First-principles data

An In atom (neighbours O at 2.06, 2.08, 2.09, 2.15 and 2.16 Å; nearest metal Ga at 2.93 Å; 4.96 Å from the defect) at an O vacancy holding one H (charge 0; as H on metal; the missing O was bonded to 1 In, 1 Ga and 1 Zn; nearest metals Ga at 1.9 Å, Zn at 2.3 Å, In at 2.3 Å, Zn at 2.7 Å and In at 3.2 Å) in low-density amorphous InGaZnO$_{4}$ (5.24 g/cm³) was studied in HSE06 on r²SCAN geometries (remark: a learned potential made the glass; it may ionize in a larger cell; this form is never the stable one in HSE06), where its s-like net spin within the atom's PAW radius equals 0.001 electrons, its n$_{p}$↑ − n$_{p}$↓ within the atomic PAW sphere equals 0.000 electrons and its d spin density integrated over the atom's PAW sphere equals 0.000 electrons.